DFT results

DFT (r2SCAN) predicts that Ta6Pd7 (space group R-3m) has a density ρ of 14.40 g/cm3, an avg. NN distance r_NN of 2.660 Å, a cell length a of 5.163 Å, a unit-cell parameter c of 27.43 Å and a mean first-shell distance at the Pd site of 2.780 Å.